| crystal | space group | theory | result |
|---|---|---|---|
| Sn2SbTe2 | Pmn21 | r2SCAN+rVV10 | shear modulus μ 25 GPa; Young's modulus (Y) 61 GPa |
| Ag3CuSi2Te6 | P-1 | HSE06 | computed smallest direct band-gap energy E_g,dir 1.59 eV |